Simulation summary

[r²SCAN] fcc Rh Σ3 (44-5)/(-2-27) [1-10] asymmetric tilt grain boundary (remark: not checked against measurements): work of decohesion to relaxed, pristine free surfaces = 3.86 J/m^2, work of separation of the perfect crystal along the grain boundary planes = 5.12 J/m^2
[r²SCAN] Σ29 (423)[11-2] symmetric tilt grain boundary in bcc W (remark: not checked against measurements): work of decohesion to relaxed, pristine free surfaces = 5.14 J/m^2, work of separation of the perfect crystal along the grain boundary planes = 7.84 J/m^2
[r²SCAN] Σ59 (7-13)[11-2] symmetric tilt grain boundary in rock-salt TiN (remark: not checked against measurements): work of decohesion to relaxed, pristine free surfaces = 2.39 J/m^2, work of separation of the perfect crystal along the grain boundary planes = 4.77 J/m^2
[r²SCAN] Σ3 (110) twist grain boundary in rock-salt MgO (remark: not checked against measurements): work of decohesion to relaxed, pristine free surfaces = 2.43 J/m^2, work of separation of the perfect crystal along the grain boundary planes = 4.96 J/m^2